- Σ3(112) Nb boundary containing C solute: VASP (PBEsol) energy change on solute segregation -0.312 eV per solute, GB embrittlement potency -0.439 eV per solute, segregation energy of the most weakly bound solute -0.312 eV